DFT results

## (-111)-oriented monoclinic HfO2 after surface hydroxylation (2.3 × 10¹⁴ terminal and 2.3 × 10¹⁴ bridging OH groups/cm²), surface Hf atom (bonded to 7 O; 1.6 Å below the adsorbate-free surface's top heavy atom) beside intact adsorbed NMe3, coverage 0.76 per nm²
PBEsol ΔSCF on r2SCAN+rVV10 geometries results
remark: its lab check passed, but had no case like this; its calibration, in a metal, may not carry over; less sure for a transition metal in a compound
Hf 4f7/2 XPS peak position on a binding-energy scale zeroed at the adsorbate-free surface's vacuum level and calibrated with one measured line: 21.26 eV